amorphous Si3N4 with 4.3×10¹⁴ cm⁻² NH2 and 4.3×10¹⁴ cm⁻² NH, Mo(CO)6 adsorbed on a full inhibitor layer of HCOOH (bound by HCOOH + NH2* → CHO2* + NH3; 4.3 per nm²), 1.16 nm² cell
functional: transition-state theory on HSE06-D3(BJ)//r²SCAN+rVV10
remark: not checked against measurements; one patch of a glass that a learned potential made; the slab has a lower form; with estimated vibrations
activation energy for molecular desorption from the Arrhenius equation at 250 °C: 0.52 eV
log10 k_des (k_des in s⁻¹) for desorption of the intact molecule at 150 °C: 10.2
log10 k_des (k_des in s⁻¹) for desorption of the intact molecule at 250 °C: 11.4
log10 k_des (k_des in s⁻¹) for desorption of the intact molecule at 350 °C: 12.2

clean Cu(111), octylphosphonic acid adsorbed, 1.48 nm² cell
functional: transition-state theory on rev-vdW-DF2//r²SCAN+rVV10
remark: this method missed its lab check on desorption; crowded by its periodic images
activation energy for molecular desorption from the Arrhenius equation at 250 °C: 1.41 eV
log10 k_des (k_des in s⁻¹) for desorption of the intact molecule at 150 °C: 3.3
log10 k_des (k_des in s⁻¹) for desorption of the intact molecule at 250 °C: 6.6
log10 k_des (k_des in s⁻¹) for desorption of the intact molecule at 350 °C: 8.7
log10 k_des (k_des in s⁻¹) for desorption of the intact molecule at 450 °C: 10.3